Relaxed structures from a DFT study of SiCl4 adsorbed on Si-terminated TaSi2(10-12) precovered with 6.5 I per nm²

They can include metastable forms and reference structures, such as a clean host or a free molecule. Learned potentials proposed many of the starting structures, and made any amorphous part.

A slab (Cl4I10Si61Ta27), relaxed in rev-vdW-DF2 with the first 45 atoms held:
102
Lattice="14.3049 0 0 -4.6427 10.6756 0 0 0 30" pbc="T T F"
Si 10.787 1.638 6
Si 6.519 2.264 6.038
Si -0.298 5.197 6
Si 9.74 5.822 6.038
Si 2.923 8.755 6
Si -1.344 9.381 6.038
Si 13.721 0.529 6.488
Si 2.636 4.087 6.488
Si 5.857 7.646 6.488
Ta 8.317 0.564 6.88
Si 4.068 1.101 6.86
Ta 11.538 4.123 6.88
Si 7.289 4.66 6.86
Ta 0.454 7.681 6.88
Si 10.509 8.218 6.86
Ta 0.257 3.004 7.31
Ta 3.478 6.563 7.31
Ta 6.698 10.121 7.31
Ta 1.67 0.107 7.74
Ta 4.891 3.665 7.74
Ta 8.112 7.224 7.74
Si 9.069 3.049 7.759
Si -2.015 6.607 7.759
Si 1.205 10.166 7.759
Si 12.182 1.921 8.132
Si 1.098 5.48 8.132
Si 4.319 9.038 8.132
Si 6.761 2.045 8.581
Si 2.493 2.671 8.62
Si 9.981 5.604 8.581
Si 5.714 6.229 8.62
Si -1.103 9.162 8.581
Si 8.935 9.788 8.62
Si 9.695 0.936 9.069
Si -1.389 4.494 9.069
Si 1.831 8.053 9.069
Si 0.042 1.508 9.442
Si 3.263 5.067 9.442
Si 6.483 8.625 9.442
Ta 4.291 0.971 9.461
Ta 7.512 4.53 9.461
Ta 10.733 8.088 9.461
Ta 10.536 3.411 9.891
Ta -0.548 6.97 9.891
Ta 2.672 10.528 9.891
Ta 11.955 0.528 10.276
Si 5.057 3.468 10.299
Ta 0.858 4.087 10.275
Si 8.263 6.998 10.323
Ta 4.096 7.644 10.297
Si -2.812 10.556 10.317
Si 8.195 2.318 10.684
Si 11.396 5.876 10.692
Si 0.32 9.422 10.684
Si 12.764 3.093 11.143
Si 1.707 6.613 11.144
Si 4.92 10.199 11.137
Si 2.572 2.4 11.171
Si 9.086 9.547 11.224
Si 5.891 6.039 11.295
Si 5.742 1.284 11.681
Si 8.899 4.902 11.72
Si -2.197 8.437 11.758
Ta 0.22 1.412 11.98
Ta 6.704 8.533 11.997
Ta 3.486 4.957 12.086
Si 10.394 1.886 12.206
Si -0.661 5.428 12.191
Si 2.542 9.003 12.163
Ta 3.316 0.197 12.437
Ta 6.527 3.781 12.372
Ta 9.735 7.349 12.407
Ta 7.956 0.837 12.81
Ta 11.151 4.391 12.816
Ta 0.088 7.943 12.81
Si 12.221 0.4 12.895
Si 4.148 2.586 12.922
Si 1.127 3.922 12.928
Si 4.374 7.604 12.946
Si -3.701 9.915 13.092
Si 7.404 6.299 13.293
Si 8.778 3.177 13.528
Si -2.251 6.676 13.508
Si 0.974 10.249 13.52
Si -1.124 2.968 13.733
Si 5.365 10.161 13.747
Si 2.188 6.689 13.767
I 4.884 4.189 14.734
I 9.611 8.691 15.067
I 2.829 0.86 15.223
I 6.868 0.512 15.523
I 10.099 4.029 15.532
I -0.953 7.555 15.525
I 7.032 6.484 15.889
I -0.621 2.629 16.205
I 5.909 10.224 16.235
I 2.657 6.639 16.297
Cl 6.234 3.326 18.323
Cl 2.916 3.156 18.391
Cl 4.733 0.405 18.865
Si 4.629 2.413 19.197
Cl 4.663 2.772 21.198

A slab (Cl4I10Si61Ta27), relaxed in rev-vdW-DF2 with the first 45 atoms held:
102
Lattice="14.3049 0 0 -4.6427 10.6756 0 0 0 30" pbc="T T F"
Si 10.787 1.638 6
Si 6.519 2.264 6.038
Si -0.298 5.197 6
Si 9.74 5.822 6.038
Si 2.923 8.755 6
Si -1.344 9.381 6.038
Si 13.721 0.529 6.488
Si 2.636 4.087 6.488
Si 5.857 7.646 6.488
Ta 8.317 0.564 6.88
Si 4.068 1.101 6.86
Ta 11.538 4.123 6.88
Si 7.289 4.66 6.86
Ta 0.454 7.681 6.88
Si 10.509 8.218 6.86
Ta 0.257 3.004 7.31
Ta 3.478 6.563 7.31
Ta 6.698 10.121 7.31
Ta 1.67 0.107 7.74
Ta 4.891 3.665 7.74
Ta 8.112 7.224 7.74
Si 9.069 3.049 7.759
Si -2.015 6.607 7.759
Si 1.205 10.166 7.759
Si 12.182 1.921 8.132
Si 1.098 5.48 8.132
Si 4.319 9.038 8.132
Si 6.761 2.045 8.581
Si 2.493 2.671 8.62
Si 9.981 5.604 8.581
Si 5.714 6.229 8.62
Si -1.103 9.162 8.581
Si 8.935 9.788 8.62
Si 9.695 0.936 9.069
Si -1.389 4.494 9.069
Si 1.831 8.053 9.069
Si 0.042 1.508 9.442
Si 3.263 5.067 9.442
Si 6.483 8.625 9.442
Ta 4.291 0.971 9.461
Ta 7.512 4.53 9.461
Ta 10.733 8.088 9.461
Ta 10.536 3.411 9.891
Ta -0.548 6.97 9.891
Ta 2.672 10.528 9.891
Ta 11.954 0.528 10.276
Si 5.057 3.467 10.297
Ta 0.858 4.088 10.276
Si 8.263 6.999 10.322
Ta 4.096 7.644 10.299
Si -2.812 10.556 10.318
Si 8.196 2.317 10.684
Si 11.397 5.877 10.691
Si 0.319 9.423 10.684
Si 12.764 3.093 11.142
Si 1.707 6.614 11.145
Si 4.918 10.199 11.139
Si 2.572 2.4 11.17
Si 9.086 9.547 11.224
Si 5.89 6.04 11.295
Si 5.742 1.284 11.681
Si 8.9 4.902 11.719
Si -2.196 8.438 11.758
Ta 0.22 1.412 11.98
Ta 6.703 8.534 11.997
Ta 3.488 4.956 12.084
Si 10.395 1.887 12.207
Si -0.661 5.427 12.191
Si 2.541 9.004 12.165
Ta 3.315 0.198 12.439
Ta 6.529 3.78 12.369
Ta 9.735 7.35 12.405
Ta 7.955 0.838 12.812
Ta 11.152 4.392 12.814
Ta 0.088 7.942 12.811
Si 12.22 0.4 12.896
Si 4.148 2.586 12.921
Si 1.127 3.921 12.928
Si 4.371 7.603 12.949
Si -3.702 9.914 13.091
Si 7.404 6.3 13.288
Si 8.779 3.179 13.528
Si -2.251 6.676 13.507
Si 0.972 10.249 13.521
Si -1.125 2.968 13.734
Si 5.362 10.159 13.748
Si 2.181 6.674 13.769
I 4.899 4.177 14.734
I 9.608 8.688 15.065
I 2.814 0.855 15.228
I 6.853 0.517 15.53
I 10.098 4.045 15.528
I -0.957 7.553 15.523
I 7.019 6.497 15.871
I -0.623 2.64 16.206
I 5.904 10.23 16.239
I 2.633 6.571 16.3
Cl 4.098 2.878 18.322
Cl 7.401 3.216 18.399
Si 5.657 3.704 19.34
Cl 5.447 5.727 19.378
Cl 5.693 2.981 21.241

A slab (Cl4I10Si61Ta27), relaxed in rev-vdW-DF2 with the first 45 atoms held:
102
Lattice="14.3049 0 0 -4.6427 10.6756 0 0 0 30" pbc="T T F"
Si 10.787 1.638 6
Si 6.519 2.264 6.038
Si -0.298 5.197 6
Si 9.74 5.822 6.038
Si 2.923 8.755 6
Si -1.344 9.381 6.038
Si 13.721 0.529 6.488
Si 2.636 4.087 6.488
Si 5.857 7.646 6.488
Ta 8.317 0.564 6.88
Si 4.068 1.101 6.86
Ta 11.538 4.123 6.88
Si 7.289 4.66 6.86
Ta 0.454 7.681 6.88
Si 10.509 8.218 6.86
Ta 0.257 3.004 7.31
Ta 3.478 6.563 7.31
Ta 6.698 10.121 7.31
Ta 1.67 0.107 7.74
Ta 4.891 3.665 7.74
Ta 8.112 7.224 7.74
Si 9.069 3.049 7.759
Si -2.015 6.607 7.759
Si 1.205 10.166 7.759
Si 12.182 1.921 8.132
Si 1.098 5.48 8.132
Si 4.319 9.038 8.132
Si 6.761 2.045 8.581
Si 2.493 2.671 8.62
Si 9.981 5.604 8.581
Si 5.714 6.229 8.62
Si -1.103 9.162 8.581
Si 8.935 9.788 8.62
Si 9.695 0.936 9.069
Si -1.389 4.494 9.069
Si 1.831 8.053 9.069
Si 0.042 1.508 9.442
Si 3.263 5.067 9.442
Si 6.483 8.625 9.442
Ta 4.291 0.971 9.461
Ta 7.512 4.53 9.461
Ta 10.733 8.088 9.461
Ta 10.536 3.411 9.891
Ta -0.548 6.97 9.891
Ta 2.672 10.528 9.891
Ta 11.942 0.529 10.275
Si 5.043 3.44 10.323
Ta 0.875 4.085 10.297
Si 8.273 6.997 10.317
Ta 4.091 7.645 10.276
Si -2.806 10.585 10.299
Si 8.175 2.318 10.692
Si 11.404 5.864 10.684
Si 0.332 9.435 10.684
Si 12.791 3.054 11.144
Si 1.699 6.64 11.137
Si 4.901 10.21 11.143
Si 5.866 5.989 11.225
Si 9.013 9.517 11.171
Si 2.67 2.481 11.295
Si 5.679 1.344 11.72
Si -2.122 8.401 11.681
Si 8.887 4.878 11.758
Ta 3.483 4.974 11.998
Ta 6.661 8.529 11.98
Ta 0.266 1.398 12.086
Si 10.423 1.869 12.191
Si -0.679 5.444 12.163
Si 2.531 9.003 12.206
Ta 3.307 0.222 12.372
Ta 6.514 3.791 12.407
Ta 9.757 7.314 12.438
Ta 7.93 0.832 12.816
Ta 11.172 4.384 12.81
Ta 0.093 7.954 12.81
Si 12.211 0.363 12.928
Si 1.153 4.044 12.946
Si 4.357 7.517 12.895
Si -3.716 9.703 12.922
Si 7.383 6.356 13.092
Si 4.183 2.74 13.293
Si 8.833 3.117 13.508
Si -2.247 6.69 13.519
Si 0.915 10.294 13.528
Si 2.145 6.602 13.747
Si 5.318 10.085 13.733
Si -1.034 3.13 13.767
I 1.665 0.63 14.735
I 6.39 5.132 15.067
I 9.271 7.976 15.223
I 6.878 0.471 15.532
I 10.131 3.997 15.525
I -0.995 7.627 15.523
I 3.81 2.926 15.889
I 2.689 6.666 16.234
I 5.823 9.749 16.205
I -0.566 3.076 16.298
Cl -1.582 10.422 18.315
Cl 9.405 10.277 18.39
Cl -3.103 7.512 18.867
Si -3.191 9.522 19.194
Cl -3.149 9.886 21.195

A slab (Cl4I10Si61Ta27), relaxed in rev-vdW-DF2 with the first 45 atoms held:
102
Lattice="14.3049 0 0 -4.6427 10.6756 0 0 0 30" pbc="T T F"
Si 10.787 1.638 6
Si 6.519 2.264 6.038
Si -0.298 5.197 6
Si 9.74 5.822 6.038
Si 2.923 8.755 6
Si -1.344 9.381 6.038
Si 13.721 0.529 6.488
Si 2.636 4.087 6.488
Si 5.857 7.646 6.488
Ta 8.317 0.564 6.88
Si 4.068 1.101 6.86
Ta 11.538 4.123 6.88
Si 7.289 4.66 6.86
Ta 0.454 7.681 6.88
Si 10.509 8.218 6.86
Ta 0.257 3.004 7.31
Ta 3.478 6.563 7.31
Ta 6.698 10.121 7.31
Ta 1.67 0.107 7.74
Ta 4.891 3.665 7.74
Ta 8.112 7.224 7.74
Si 9.069 3.049 7.759
Si -2.015 6.607 7.759
Si 1.205 10.166 7.759
Si 12.182 1.921 8.132
Si 1.098 5.48 8.132
Si 4.319 9.038 8.132
Si 6.761 2.045 8.581
Si 2.493 2.671 8.62
Si 9.981 5.604 8.581
Si 5.714 6.229 8.62
Si -1.103 9.162 8.581
Si 8.935 9.788 8.62
Si 9.695 0.936 9.069
Si -1.389 4.494 9.069
Si 1.831 8.053 9.069
Si 0.042 1.508 9.442
Si 3.263 5.067 9.442
Si 6.483 8.625 9.442
Ta 4.291 0.971 9.461
Ta 7.512 4.53 9.461
Ta 10.733 8.088 9.461
Ta 10.536 3.411 9.891
Ta -0.548 6.97 9.891
Ta 2.672 10.528 9.891
Ta 11.957 0.518 10.283
Si 5.064 3.451 10.324
Ta 0.87 4.083 10.274
Si 8.282 7.015 10.312
Ta 4.085 7.646 10.278
Si -2.819 10.558 10.322
Si 8.18 2.315 10.691
Si 11.405 5.873 10.693
Si 0.31 9.434 10.693
Si 12.778 3.068 11.138
Si 1.685 6.65 11.142
Si 4.919 10.192 11.137
Si 2.652 2.433 11.23
Si 5.834 5.97 11.195
Si 9.094 9.579 11.32
Si 8.915 4.88 11.742
Si -2.195 8.456 11.74
Si 5.667 1.337 11.767
Ta 0.265 1.41 11.992
Ta 3.454 4.979 11.978
Ta 6.692 8.507 11.992
Si 10.41 1.869 12.162
Si -0.681 5.434 12.2
Si 2.554 8.979 12.184
Ta 3.294 0.23 12.406
Ta 9.744 7.328 12.422
Ta 6.538 3.784 12.468
Ta 7.951 0.816 12.803
Ta 11.182 4.365 12.816
Ta 0.073 7.946 12.814
Si 12.229 0.398 12.933
Si 1.151 3.956 12.889
Si 4.356 7.478 12.918
Si 4.169 2.81 13.106
Si 7.358 6.261 13.084
Si -3.708 9.862 13.312
Si 8.844 3.109 13.524
Si -2.287 6.706 13.529
Si 0.974 10.238 13.502
Si -1.046 3.044 13.735
Si 2.088 6.512 13.74
Si 5.331 10.071 13.735
I 3.16 1.56 15.048
I 8.631 7.15 15.116
I 6.035 4.308 15.272
I 6.912 0.43 15.518
I 10.221 3.779 15.55
I -1.014 7.643 15.528
I -4.172 10.156 15.843
I -0.435 3.234 16.218
I 2.623 6.221 16.204
I 5.787 9.699 16.209
Cl -0.498 10.474 18.476
Cl 2.904 2.882 18.621
Cl 6.18 2.393 18.912
Si 4.34 1.634 19.346
Cl 4.137 1.448 21.361

A slab (Cl4I10Si61Ta27), relaxed in rev-vdW-DF2 with the first 45 atoms held:
102
Lattice="14.3049 0 0 -4.6427 10.6756 0 0 0 30" pbc="T T F"
Si 10.787 1.638 6
Si 6.519 2.264 6.038
Si -0.298 5.197 6
Si 9.74 5.822 6.038
Si 2.923 8.755 6
Si -1.344 9.381 6.038
Si 13.721 0.529 6.488
Si 2.636 4.087 6.488
Si 5.857 7.646 6.488
Ta 8.317 0.564 6.88
Si 4.068 1.101 6.86
Ta 11.538 4.123 6.88
Si 7.289 4.66 6.86
Ta 0.454 7.681 6.88
Si 10.509 8.218 6.86
Ta 0.257 3.004 7.31
Ta 3.478 6.563 7.31
Ta 6.698 10.121 7.31
Ta 1.67 0.107 7.74
Ta 4.891 3.665 7.74
Ta 8.112 7.224 7.74
Si 9.069 3.049 7.759
Si -2.015 6.607 7.759
Si 1.205 10.166 7.759
Si 12.182 1.921 8.132
Si 1.098 5.48 8.132
Si 4.319 9.038 8.132
Si 6.761 2.045 8.581
Si 2.493 2.671 8.62
Si 9.982 5.604 8.581
Si 5.714 6.229 8.62
Si -1.103 9.162 8.581
Si 8.935 9.788 8.62
Si 9.695 0.936 9.069
Si -1.389 4.494 9.069
Si 1.831 8.053 9.069
Si 0.042 1.508 9.442
Si 3.263 5.067 9.442
Si 6.483 8.625 9.442
Ta 4.291 0.971 9.461
Ta 7.512 4.53 9.461
Ta 10.733 8.088 9.461
Ta 10.536 3.411 9.891
Ta -0.548 6.97 9.891
Ta 2.672 10.528 9.891
Ta 11.955 0.528 10.276
Si 5.057 3.468 10.299
Ta 0.858 4.087 10.276
Si 8.263 6.998 10.323
Ta 4.095 7.644 10.298
Si -2.812 10.556 10.317
Si 8.195 2.318 10.684
Si 11.396 5.876 10.692
Si 0.319 9.422 10.684
Si 12.764 3.093 11.143
Si 1.707 6.613 11.144
Si 4.92 10.199 11.138
Si 2.572 2.4 11.171
Si 9.086 9.547 11.225
Si 5.891 6.039 11.295
Si 5.742 1.283 11.681
Si 8.9 4.902 11.72
Si -2.197 8.437 11.759
Ta 0.22 1.412 11.98
Ta 6.704 8.533 11.998
Ta 3.486 4.957 12.086
Si 10.394 1.886 12.207
Si -0.661 5.428 12.191
Si 2.541 9.003 12.163
Ta 3.316 0.197 12.437
Ta 6.527 3.781 12.372
Ta 9.735 7.349 12.407
Ta 7.956 0.837 12.81
Ta 11.151 4.391 12.816
Ta 0.088 7.943 12.81
Si 12.221 0.4 12.896
Si 4.148 2.586 12.922
Si 1.126 3.921 12.928
Si 4.374 7.604 12.946
Si -3.701 9.915 13.092
Si 7.404 6.299 13.293
Si 8.778 3.177 13.528
Si -2.251 6.676 13.508
Si 0.974 10.249 13.52
Si -1.124 2.967 13.733
Si 5.365 10.16 13.747
Si 2.187 6.689 13.767
I 4.884 4.189 14.734
I 9.611 8.691 15.067
I 2.828 0.86 15.222
I 6.868 0.512 15.524
I 10.099 4.029 15.532
I -0.953 7.555 15.525
I 7.032 6.482 15.89
I -0.622 2.627 16.205
I 5.908 10.222 16.235
I 2.656 6.635 16.298
Cl 6.203 3.315 18.327
Cl 2.887 3.142 18.398
Cl 4.706 0.388 18.853
Si 4.601 2.394 19.197
Cl 4.636 2.74 21.201

A slab (I10Si60Ta27), relaxed in rev-vdW-DF2 with the first 45 atoms held:
97
Lattice="14.3049 0 0 -4.6427 10.6756 0 0 0 30" pbc="T T F"
Si 10.787 1.638 6
Si 6.519 2.264 6.038
Si -0.298 5.197 6
Si 9.74 5.822 6.038
Si 2.923 8.755 6
Si -1.344 9.381 6.038
Si 13.721 0.529 6.488
Si 2.636 4.087 6.488
Si 5.857 7.646 6.488
Ta 8.317 0.564 6.88
Si 4.068 1.101 6.86
Ta 11.538 4.123 6.88
Si 7.289 4.66 6.86
Ta 0.454 7.681 6.88
Si 10.509 8.218 6.86
Ta 0.257 3.004 7.31
Ta 3.478 6.563 7.31
Ta 6.698 10.121 7.31
Ta 1.67 0.107 7.74
Ta 4.891 3.665 7.74
Ta 8.112 7.224 7.74
Si 9.069 3.049 7.759
Si -2.015 6.607 7.759
Si 1.205 10.166 7.759
Si 12.182 1.921 8.132
Si 1.098 5.48 8.132
Si 4.319 9.038 8.132
Si 6.761 2.045 8.581
Si 2.493 2.671 8.62
Si 9.981 5.604 8.581
Si 5.714 6.229 8.62
Si -1.103 9.162 8.581
Si 8.935 9.788 8.62
Si 9.695 0.936 9.069
Si -1.389 4.494 9.069
Si 1.831 8.053 9.069
Si 0.042 1.508 9.442
Si 3.263 5.067 9.442
Si 6.483 8.625 9.442
Ta 4.291 0.971 9.461
Ta 7.512 4.53 9.461
Ta 10.733 8.088 9.461
Ta 10.536 3.411 9.891
Ta -0.548 6.97 9.891
Ta 2.672 10.528 9.891
Ta 11.954 0.528 10.276
Si 5.058 3.467 10.298
Ta 0.859 4.088 10.276
Si 8.263 6.998 10.322
Ta 4.096 7.643 10.298
Si -2.811 10.556 10.318
Si 8.196 2.318 10.683
Si 11.396 5.877 10.691
Si 0.319 9.423 10.685
Si 12.765 3.093 11.141
Si 1.707 6.614 11.144
Si 4.919 10.198 11.138
Si 2.572 2.399 11.17
Si 9.086 9.547 11.224
Si 5.89 6.039 11.295
Si 5.741 1.284 11.682
Si 8.9 4.903 11.719
Si -2.197 8.438 11.759
Ta 0.22 1.412 11.98
Ta 6.704 8.533 11.998
Ta 3.487 4.956 12.084
Si 10.395 1.886 12.206
Si -0.662 5.428 12.19
Si 2.542 9.003 12.166
Ta 3.314 0.199 12.441
Ta 6.529 3.78 12.371
Ta 9.734 7.349 12.406
Ta 7.956 0.838 12.811
Ta 11.151 4.391 12.814
Ta 0.087 7.943 12.811
Si 12.22 0.399 12.895
Si 4.147 2.587 12.922
Si 1.125 3.921 12.927
Si 4.371 7.601 12.948
Si -3.702 9.915 13.093
Si 7.403 6.298 13.292
Si 8.78 3.178 13.526
Si -2.253 6.676 13.507
Si 0.973 10.25 13.521
Si -1.128 2.964 13.732
Si 5.364 10.158 13.746
Si 2.179 6.675 13.766
I 4.897 4.18 14.736
I 9.607 8.69 15.065
I 2.823 0.864 15.232
I 6.868 0.512 15.531
I 10.101 4.035 15.527
I -0.959 7.554 15.523
I 7.03 6.483 15.889
I -0.63 2.625 16.2
I 5.912 10.222 16.232
I 2.63 6.58 16.296
